First-principles data

Compound  Space group  Method  Bulk modulus [GPa]
Li2NbO6Ta  No. 148  MACE-MPA-0 (machine-learned potential)  141
PdPtW  No. 44  MACE-MPA-0 (machine-learned potential)  296
Br8Li6V  No. 225  PET-OMat-S (machine-learned potential)  23
Al5Cu2NbRh5Ti  No. 99  SevenNet-0 (machine-learned potential)  157
CoRh  No. 187  DFT (PBEsol)  244
Si6C3SnGe2  Cm  DFT (PBE)  101
SnGeSi4O12  C2  rigid-ion Morse (force field)  30
Al5As6In  No. 164  MACE-MPA-0 (machine-learned potential)  74
Al2NiRu  No. 123  SevenNet-0 (machine-learned potential)  220
Ag5CuGaSn  No. 38  PET-OMat-S (machine-learned potential)  76
PbSe2Sn  No. 123  PET-MAD-S 1.6 (machine-learned potential)  48
BeCd2SSe2  No. 44  DFT (PBE)  56
InN4Sc2Y  No. 119  DFT (PBEsol)  191
Cu4Cd2Sn2Te7S  Cm  PET-OMAD-S (machine-learned potential)  50
Al2GaIn2P5  No. 8  DFT (PBE)  71
AlGaH6  Imma  PET-OMat-S (machine-learned potential)  29
KNaTaAsO6  F-43m  MACE-MPA-0 (machine-learned potential)  171
CrO4Re  No. 215  DFT (PBEsol)  96
Cl6Cs5Rb  No. 164  MACE-MPA-0 (machine-learned potential)  14
Hf2TaC3  Immm  PET-OMAD-S (machine-learned potential)  257
CuNi3Pt2  No. 10  EAM (force field)  192
BrCl3Cu4  No. 215  PET-OMAD-S+D3(BJ) (machine-learned potential)  67
MgZn3Si4N8  P1  PET-OMAD-S (machine-learned potential)  193
CuInSSe  R3m  DFT (PBE)  50